Computed values

Compound, Case, Method, Remark, Surface excess stress parallel to the cell edge of length 5.14 Å (positive values indicate tension) [N/m], "τ_⊥ (surface stress normal to the 5.14 Å cell edge, tension positive) [N/m]", "Absolute off-diagonal component of the surface stress tensor, with one axis along the 5.14 Å cell edge [N/m]"
a free-standing (110) film of 6 cation layers cut from tetragonal (P42/nmc) Hf0.5Zr0.5O2, "indexed on a 3.6 × 3.6 × 5.2 Å cell, Hf and Zr in alternate planes, at +1.5% biaxial strain, bare, held to its symmetry", r²SCAN+rVV10, not checked against measurements; keeps its phase only while its symmetry is held, 3.72, 6.38, 0.01